Calculated properties

I$_2$Li$_4$Se$_2$Sr (No. 123), -1% uniaxial deformation along [110] | RPBE | volume: 30.6 Å³ per atom
BiO$_5$SnV (No. 2) | PBE+U | volume: 16.6 Å³ per atom